## ordered Hf0.75Ti0.25N in #221, O substituting for N (next to 4 Hf and 2 Ti), on 1 of 16 sublattice sites
PBE results
a-axis lattice constant: 4.491 Å
average nearest-neighbor distance at the 6-coordinate dopant site: 2.364 Å
change in average atomic volume: 0.357 %

## TiPtSi2 in #31
PBE results
mean density of states in a window of roughly ±0.4 eV centred on EF: 0.423 states/eV per atom

## ZrPtGe in #216, (110) surface plane, 10.8 Å thick film
WC results
IP: 3.69 eV

## Ti4S4Te3Se, sheet
PBEsol results
remark: doubtful
work function: 5.15 eV